DFT results

At the r2SCAN level, a pair of substitutional cobalt atoms on the Cu sublattice of cubic Cu (Fm-3m) (108-site cell, d = 3.58 Å (sites 3.57 Å apart), 4 host neighbours in common, FM-aligned moments) (remark: a lower filling of the d orbitals may be missing) shows an atomic magnetic moment of cobalt of 1.87 μB.